interstitial O near the a-La₂O₃/a-SiO₂ interface (2.7 Å into the amorphous La2O3 from interface 1, bonded to 2 La + 1 O at charge 0, bonded to 3 La + 1 Si at charge -2) was studied in HISS (remark: one site in one model; a metastable level in HSE06; includes a wider rearrangement of the stack; the defect moves or rebonds away from this site; not converged with the cell's size; the same calculation in HSE06 missed its lab check), where its E_t − E_v (-1/-2), a-La₂O₃ equals 1.72 eV.